First-principles data

With r2SCAN+U, we obtain for CrSbO4 [P21/c] a quadrupole coupling size (Sb) of 162 MHz and a highest NQR line (Sb) of 48.3 MHz.
With r2SCAN meta-GGA, we obtain for CaFeCoGe2 [No. 119] a quadrupole coupling size (Ge) of 34.8 MHz and a highest NQR line (Ge) of 5.68 MHz.
Calculations on La2RhAgIn [P21/m] with r2SCAN meta-GGA yield a quadrupole coupling size (In) of 260 MHz and a highest NQR line (In) of 43.2 MHz.
With r2SCAN meta-GGA, we obtain for AlVO4 [No. 30] a quadrupole coupling size (V) of 8.58 MHz and a highest NQR line (V) of 1.72 MHz.
Calculations on KZrS2F [No. 11] with r2SCAN meta-GGA yield a quadrupole coupling size (Zr) of 19.7 MHz, a highest NQR line (Zr) of 5.84 MHz, a field gradient Vzz (F) of 3.42 ×10²¹ V/m² and a field gradient's asymmetry (F) of 0.19.
Calculations on Pd2AuSb [No. 123] with r2SCAN meta-GGA yield a quadrupole coupling size (Sb) of 23.3 MHz and a highest NQR line (Sb) of 7.00 MHz.
Calculations on CsCu(SO4)2 [No. 2] with r2SCAN meta-GGA yield a quadrupole coupling size (Cu) of 84.6 MHz, a highest NQR line (Cu) of 42.3 MHz, a field gradient Vzz (S) of -3.88 ×10²¹ V/m², a field gradient's asymmetry (S) of 0.83, a quadrupole coupling size (S) of 6.52 MHz and a highest NQR line (S) of 3.62 MHz.
With r2SCAN+rVV10, we obtain for C16H12CoN2O6 [P21/c] a quadrupole coupling size (Co) of 106 MHz and a highest NQR line (Co) of 21.5 MHz.
Calculations on RbGa3(SeO3)2F6 [P63mc] with r2SCAN meta-GGA yield a quadrupole coupling size (Ga) of 31.7 MHz and a highest NQR line (Ga) of 15.9 MHz.
With r2SCAN meta-GGA, we obtain for Sr2MgIr2 [No. 15] a quadrupole coupling size (Mg) of 10.8 MHz and a highest NQR line (Mg) of 3.11 MHz.
Calculations on LaGeSb [No. 63] with r2SCAN+rVV10 yield a quadrupole coupling size (Ge) of 47.3 MHz, a highest NQR line (Ge) of 7.86 MHz, a field gradient Vzz (Sb) of -40.0 ×10²¹ V/m², a field gradient's asymmetry (Sb) of 0.15, a quadrupole coupling size (Sb) of 525 MHz and a highest NQR line (Sb) of 157 MHz.
Calculations on NaCaBiBr6 [P-31c] with r2SCAN+rVV10 yield a quadrupole coupling size (Ca) of 0.286 MHz, a highest NQR line (Ca) of 0.061 MHz, a field gradient Vzz (Bi) of 1.30 ×10²¹ V/m², a field gradient's asymmetry (Bi) of 0.00, a quadrupole coupling size (Bi) of 13.2 MHz and a highest NQR line (Bi) of 2.21 MHz.